formula & space group & case & theory & result \\
\hline
CaZnO2 & P3121 & Ag substituting for Zn, 1 in 9 & r2SCAN & cell length a 5.500 Å; cell length c 6.428 Å; average distance from the dopant site to its 4 nearest neighbors 2.197 Å; change in average atomic volume 0.529 % \\
trigonal GaAl2P3(10-10) slab & P31m, No. 157 & d_slab = 5.8 Å & r2SCAN+D3(BJ)-ATM & E_vac − E_CBM 4.42 eV \\
AgOF & - & slab cut parallel to the (010) plane, slab thickness of about 10 Å, indexed in the ordered cell, Ag atoms nearest the surface replaced with Au & PBEsol & theoretical smallest direct gap 0.451 eV \\
monoclinic SrCaSn2Te4 & P2/m, No. 10 & neutral vacant Te site (next to 2 Ca, 3 Sn and 1 Sr), 32-atom supercell, elemental reference states & PBEsol & formation enthalpy 2.76 eV \\